With Meep, on r2SCAN+U, we obtain for monoclinic O11Ti3V2 [C2/c, #15] (gap: own, wavelength: 248, period: 100, width: 30, height: 150) a wire-grid polarizer extinction ratio at 248 nm of 28.6 dB and an optical transmission through the wire-grid polarizer (WGP) at 248 nm of 44 %. Calculations on monoclinic As2BaO6 [C2, #5] (temperature: 300) with Boltzmann equation in PET-MAD, on a structure that the potential relaxed and DFT didn't yield an average phonon broadening relative to mode frequency at 300 K from the BTE with a machine-learning force field of 12.90 %. With r2SCAN+rVV10, we obtain for tetragonal Cd2HgMgS4 [I-42m, #121] a V/N of 24.5 Å³/atom. With HSE06, we obtain for trigonal Ba5O15Sn6 [P-3m1, #164] a theoretical smallest direct gap of 2.63 eV and a theoretical Eg^SOC of 2.59 eV. With r2SCAN+rVV10, we obtain for tetragonal BaCsP [P4/nmm, #129] an elastic shear modulus of 6 GPa and an elastic modulus (E) of 17 GPa. Calculations on monoclinic BiLa2NO3TeTh2 [Pm, #6] (temperature: 300) with Boltzmann equation in r2SCAN yield a r2SCAN BTE lattice thermal conductivity at 300 K, averaged over x, y and z of 5.33 W/(m K), a lattice thermal conductivity along the least conductive direction at 300 K (r2SCAN) of 1.91 W/(m K), a ratio of the largest to the smallest principal lattice thermal conductivity at 300 K calculated with r2SCAN of 4.2, a mean relative phonon linewidth at 300 K (r2SCAN) of 1.4 % and an off-diagonal share of the lattice thermal conductivity at 300 K from r2SCAN Boltzmann transport of 6.00 %. With r2SCAN, we obtain for the (11-22) hexagonal AsMnNi surface [P-62m, #189] a surface formation energy of 1.14 J m⁻². Calculations on trigonal C3Ca2MgO9 [P31c, #159] with r2SCAN yield a lattice thermal conductivity along the a axis at 300 K from the Boltzmann transport equation with r2SCAN of 2.10 W/(m K), a component of the lattice thermal conductivity tensor along b at 300 K (DFT-r2SCAN, BTE) of 2.10 W/(m K), a c-axis lattice thermal conductivity at 300 K from the Boltzmann transport equation with r2SCAN of 2.20 W/(m K), a MFP below which phonons contribute 50% of κ_lat at 300 K (r²SCAN, BTE) of 6.7 nm, an isotope-pure κph at T = 300 K, averaged over directions (BTE, r2SCAN) of 2.14 W/(m K) and a four-phonon scattering rate of heat-carrying phonons normalized to their total rate at 300 K (Boltzmann equation, r2SCAN functional) of 35.0 %. Calculations on cubic RhScSe [F-43m, #216] with r2SCAN yield a bulk modulus of 124 GPa. Calculations on monoclinic O8Te3 [C2, #5] with HSE06 yield a theoretical Eg of 2.69 eV. With AMSET (on r2SCAN's bands), we obtain for Sc3GaO6 [R-3] a μe in the photodiode of 16.8 cm²/Vs and a μp in the photodiode of 12.2 cm²/Vs. With r2SCAN+U, we obtain for Cr16O23 [P2] a crystal density of 5.15 g/cm3 and a formation energy with respect to competing phases of 44 meV per atom.